Task: estimate the ωB97M(2) with measured sublimation enthalpies result for the reaction Ni(Me-amd)2(g) + 2 N2H4(g) → Ni(s) + 8 HCN(g) + 9 H2(g) (Me-amd: N,N'-dimethylacetamidinate) (remark: the same calculation in ωB97M-V missed its lab check).
Answer: reaction enthalpy ΔH at T = 298 K 8.47 eV

Task: estimate the r2SCAN+rVV10 result for Ti/Au(100), single adatom at a close-packed step (remark: this method missed its lab check on metal adatoms; the adatom is metastable, as it's lower once it enters or rearranges the surface).
Answer: adatom adsorption energy at the lower step edge, referenced to the isolated atom (negative if bound) -4.703 eV

Q: What does r2SCAN+rVV10//rev-vdW-DF2 give for CH3CHO adsorbed on Pt(111) (remark: the same calculation in rev-vdW-DF2 missed its lab check)?
A: The energy of adsorption (negative = exothermic) is -0.92 eV and the energy of formation from CH4(g), H2O(g) and H2(g) is 1.95 eV.

Q: What does r²SCAN give for iron at the titanium position in rutile (titanium(IV) oxide) (total magnetic moment 3 μB for q = +1 and 4 μB for q = 0) (remark: one charge is never the lowest (negative U); the spin is unsure; depends on the cell's size; the host also self-traps holes; such barriers missed their lab check, and real ones can be far lower)?
A: The classical hole capture barrier at charge 0 from the configuration coordinate diagram is 0.07 eV.

Q: What does rev-vdW-DF2 with HSE06 band edges give for interstitial magnesium in Bi3SbTe6 in R-3m, no. 166 (chemically ordered alloy, elemental reservoirs (Δμi = 0 for all species)) (remark: a lower state may be missing; not checked against measurements)?
A: The defect formation energy E^f for a mid-gap Fermi level is -0.83 eV and the energetically most favorable charge state, Fermi level halfway between VBM and CBM is 2 e.

Task: estimate the HSE06 result for interstitial Ru in PbZrO3 in Pbam.
Answer: nearest-neighbour Ru–O distance, charge state +5 1.88 Å, nearest-neighbour Ru–O distance, charge state +4 1.88 Å, nearest-neighbour Ru–O distance, charge state +3 2.01 Å, nearest-neighbour Ru–O distance, charge state +2 2.12 Å, nearest-neighbour Ru–O distance, charge state +1 2.14 Å and nearest-neighbour Ru–O distance, charge state 0 2.14 Å

Task: estimate the r²SCAN result for an O atom (bonded to 3 Ga; 3.21 Å from the defect) at an O vacancy with one H 2.2 Å away (charge -1; as H on metal; the missing O was bonded to 2 Ga and 1 Zn; the metals nearest to the vacant site are Ga at 1.4 Å, Ga at 1.6 Å, Zn at 2.4 Å, Ga at 2.7 Å and Zn at 3.1 Å) in amorphous oxide of Ga and Zn in the atomic ratio 5:1 (remark: such values missed their lab check; a learned potential made the glass; metals trap two of the electrons).
Answer: ¹⁷O C_Q 5.09 MHz and quadrupole asymmetry parameter η 0.38

Task: estimate the HSE06-D3(BJ)//r2SCAN+rVV10 result for the etch step NF3(g) → 2 F (each on 1 Sn) + NF (on 1 O) (NF3 breaking its N-F bond) on SnO2(110) (rutile, P4_2/mnm, clean surface) (A_cell = 1.29 nm²) (remark: sensitive to the slab's thickness).
Answer: calculated band gap of the thin slab before the reaction step, including surface states 2.39 eV, vacuum-aligned HOMO level of the starting slab -8.66 eV, pre-reaction lowest unoccupied energy level of the slab with respect to vacuum -6.28 eV, calculated Eg of the thin slab at the TS, surface states included 2.44 eV and calculated bandgap of the thin slab with surface states in the adsorbed-product configuration 2.35 eV

Q: What does rev-vdW-DF2 give for the band of the Ir-O stretch of O bonded to Ir and Mo (one mode per cell) at the reacting site after the step MoO2Cl* → MoO2* + Cl* (earlier: MoO2Cl2 dissociates at its bond to Cl) on clean Ir(111) (1.0 nm² per periodic cell) (remark: the product may have lower forms)?
A: The average bond length for the stretching mode is 2.132 Å.

Q: What does PBE0-D3(BJ) on r2SCAN+rVV10 geometries give for the reaction Si-C + HCl → Si-Cl + H-C of one molecule with one Si-C bond in a-SiCN:H with 21 at.% H (modeled as Si46N32C26H28) (representative 1.92 Å bond, attacked Si with 1 H, 1 N and 2 C neighbours, leaving C with 4 Si neighbours at 97°, 111° and 119° to the bond) (remark: the glass is a bond-switching model; this glass's gap and easiest reactions may be those of defects)?
A: The calculated band gap Eg at Γ of the pristine host (no molecule present) is 4.64 eV.

Q: What does r2SCAN+rVV10 give for Rh/Ag(111) (single adatom, B step, triangular microfacet) (remark: this method missed its lab check on barriers; the adatom is metastable, as it's lower once it enters or rearranges the surface)?
A: The terrace hopping barrier, upper terrace is 0.032 eV, the step-edge diffusion barrier (hopping along the step's foot) is 0.437 eV, the hopping barrier for interlayer transport down the step, measured from the upper-edge site is 0.649 eV, the Ehrlich–Schwoebel barrier for hopping (step-descent saddle energy minus terrace saddle energy) is 0.580 eV, the step-edge exchange barrier for downward transport, referenced to the adatom at the upper edge is 0.005 eV and the EES (exchange), descent saddle relative to terrace saddle is -0.063 eV.

Q: What does DD-PBE0 on HSE06 geometries give for a pair made of zinc at the aluminum position and gallium at the aluminum position in 2H-aluminium nitride (charge +1, spin 1, about Cs symmetry, nucleus: N with 3 Al at 1.87 to 1.91 Å and 1 Zn at 1.93 Å, 3.27 Å from the atom with the most spin, mean of 2 alike)?
A: The ¹⁴N Fermi contact hyperfine constant is 2.10 MHz, the nitrogen-14 anisotropic hyperfine parameter (A∥ − a)/2 is 3.75 MHz, the CQ(¹⁴N) is 1.77 MHz and the net spin within the atom's Voronoi cell is 0.174 electrons.

Task: estimate the LAK on r2SCAN geometries result for ZnSe:Al (F-43m, [Al] = 1.4×10²¹ cm⁻³, 6.25% of the Zn sublattice) (periodically repeated neutral dopants, lattice constants fixed at the undoped r2SCAN values, no SOC) (remark: not checked against measurements).
Answer: Ω_cell × rms electron–dopant matrix element Mkk′ for k and k′ 1.11 Å⁻¹ apart at 1.25 eV from the band edge 13 eV Å³

Task: estimate the HSE06 on r2SCAN geometries result for a Ga atom (bonded to 4 O; 3.74 Å from the defect) at an O vacancy (charge 0; the missing O was bonded to 1 In, 1 Ga and 1 Zn; nearest metals Ga at 1.5 Å, In at 1.6 Å, Zn at 2.2 Å, Ga at 3.3 Å and Ga at 3.6 Å) in amorphous multicomponent oxide with In, Ga and Zn cations in a mole ratio of 1:4:1 (remark: such values missed their lab check; a learned potential made the glass).
Answer: NQCC C_Q for Ga-71 16.4 MHz

Task: estimate the r²SCAN result for an O atom (bonded to 3 In and 1 Ga; 3.42 Å from the defect) at an O vacancy (charge +2; the missing O was bonded to 3 Ga; nearest metals Ga at 2.0 Å, Ga at 2.2 Å, Ga at 2.3 Å, Ga at 3.2 Å and In at 3.5 Å) in amorphous In-Ga oxide (In:Ga = 1:1) (remark: not checked against measurements; a learned potential made the glass; without the cell's charged background, about 0.2 eV higher per unit of positive charge; with the core hole its sign may differ).
Answer: initial-state ΔBE(O 1s) vs. the O mean in the defect-free film 0.78 eV and initial-state O 1s core-level binding energy shift relative to the same atom in the defect-free structure 0.15 eV

Task: estimate the rev-vdW-DF2 on r2SCAN+rVV10 geometries result for the reaction Te-O + NH3 → Te-NH2 + H-O of one molecule with one Te-O bond in amorphous TeO2 (at one 1.99 Å bond picked as typical, with the attacked Te bonded to 4 O, and the leaving O to 2 Te at an angle of 123° to the bond) (remark: not checked against measurements; a learned potential made the glass; other bonds change too).
Answer: energy of the pre-reaction complex relative to the gas-phase molecule and the bare glass 0.28 eV

Q: What does LAK on r2SCAN geometries give for a Ga atom (bonded to 4 O; 2.97 Å from the defect) at interstitial H (charge -1; as H on metal; nearest metals In at 1.7 Å, Ga at 2.3 Å, Ga at 2.7 Å, Ga at 2.9 Å and Ga at 3.0 Å) in amorphous oxide of In and Ga in the atomic ratio 1:5 (remark: such values missed their lab check; a learned potential made the glass; usually not the lowest form at this charge; includes a lasting rearrangement of the glass)?
A: The NQCC C_Q for Ga-71 is -23.2 MHz.

Q: What does optB88-vdW//rev-vdW-DF2 give for the reaction Ta(CH3O)2(NH3)* → Ta(CH3O)2(NH2)* + H* on N-terminated ε-TaN(10-11) (remark: this method puts whole depositions too far uphill)?
A: The reaction energy relative to isolated adsorbed species, without coadsorbate interactions is -1.40 eV.

Q: What does LAK on r2SCAN geometries give for an O atom (bonded to 2 In, 1 Ga and 1 Zn; 2.68 Å from the defect) at interstitial H (charge -1; as a hydroxyl; nearest metals Zn at 2.4 Å, In at 2.5 Å, Zn at 2.7 Å, In at 2.9 Å and In at 3.0 Å) in amorphous multicomponent oxide with In, Ga and Zn cations in a mole ratio of 2:1:2 (remark: such values missed their lab check; a learned potential made the glass; it may ionize in a larger cell; metals trap two of the electrons, and in HSE06 such forms are almost never as stable as charge +1)?
A: The ¹⁷O C_Q is 1.72 MHz.

Task: estimate the r2SCAN molecular dynamics result for the recoil ejection of F from the surface of TiN(111), with a full layer of F in the places of the next N (kick along the outward normal to the F atom, which has 3 F-Ti bonds to the surface and lies 0.02 Å below the highest atom, 0.93 nm² cell at 0 K, one trajectory after a recoil of 7.286 eV).
Answer: F rise (t = 6.41 fs) 0.54 Å, F rise (t = 13.59 fs) 1.07 Å, F rise (t = 20.55 fs) 1.51 Å, F rise (t = 30.39 fs) 2.05 Å, F rise (t = 42.17 fs) 2.58 Å and F rise (t = 53.34 fs) 3.02 Å

Q: What does r²SCAN give for an extra Hf atom in amorphous Si3N4 (charge +1, mean over cells' lowest sites) (remark: this method missed its lab check; a learned potential made the glass; the guest binds to a flaw of the glass in some cells; charge or spin leaves the guest in some cells)?
A: The nearest-neighbor distance of Hf is 2.03 Å.

Task: estimate the PBEsol result for diffusion of the Si self-interstitial along the Σ5 (310)[001] symmetric tilt grain boundary in fluorite CoSi2 (remark: not checked against measurements; the defect's lowest form includes an antisite, and might come apart; may depend on the cell's width).
Answer: activation energy for migration along [1-30] 2.26 eV

Q: What does RPBE on r2SCAN geometries give for vacancy-mediated bismuth diffusion in niobium diboride in P6/mmm, no. 191 (replacing niobium, with a niobium-site vacancy as its partner) (remark: the same calculation in r2SCAN missed its lab check)?
A: The extrinsic diffusion activation energy (fixed vacancy concentration) is 5.28 eV.

Task: estimate the r²SCAN result for an added Co atom in a-HfAl2O5 (defect charge 0, ensemble average over cells) (remark: a learned potential made the glass; charge or spin leaves the guest in some cells; an electronic state is unsure).
Answer: QTAIM charge of Co at the transition state of migration 0.53 e, total spin magnetic moment at the top of the migration barrier 2 μB, first-neighbor distance of Co at the saddle point for migration 1.96 Å and E_strain(TS) of the amorphous host, migration 1.42 eV